Calculated properties

hydrogen interstitial (H_i) in low-density amorphous InGaZnO₄, density 4.75 g/cc, model 5 (168 atoms/cell), Fermi level at E_C, reservoir ½H₂ by HISS (remark: a learned potential made the glass; not checked against measurements) → formation energy at the most stable site (charge +1) -0.56 eV, formation energy at the most stable site (charge -1, counting only the hydride at -1) -0.30 eV, formation energy at the most stable site (charge -1, as a hydroxyl beside two trapped electrons) -0.42 eV